Calculated properties

Task: estimate the DFT-r2SCAN result for heavily titanium-doped ZnO (P63mc, 6.25% of the zinc replaced, 2.6×10²¹ dopant atoms/cm³) (periodic array of neutral dopants, at the undoped r2SCAN lattice, site symmetry m, no spin-orbit coupling) (remark: not checked against measurements; another form is close in energy, and other methods may prefer it).
Answer: share of the conduction band edge on Ti 1.8 % and spin splitting of the conduction band edge (minority minus majority) 0.022 eV

Q: What does DFT-r2SCAN give for α-phase Ga2O3 (space group R-3c) with 6.25% of the Ga atoms replaced by Ti (2.6×10²¹ cm⁻³) (periodic array of neutral dopants, at the undoped r2SCAN lattice, site symmetry 1, no spin-orbit coupling) (remark: not checked against measurements; another form is close in energy, and other methods may prefer it)?
A: The share of the conduction band edge on Ti is 0.8 % and the spin splitting of the conduction band edge (minority minus majority) is 0.013 eV.